{"formula": "amorphous HfO2 with 6.7 OH per 100 Å² of surface", "case": "reaction O-[C6H11]* + MoO2Cl2 → O-MoOCl2(O[C6H11])* at a full inhibitor layer of 3-hexyne (bound by hexyne + H* → C6H11*; 2.5 per nm²), less one molecule per cell,, 1.19 nm² supercell, gas pressure 10 Pa", "xc": "transition-state theory on optB88-vdW//r2SCAN+rVV10", "remark": "not checked against measurements; from a constrained structure, not a true saddle; one patch of a glass that a learned potential made; with estimated vibrations", "log10[k(400 °C)/s⁻¹] for the adsorbed precursor state reacting": 0.8}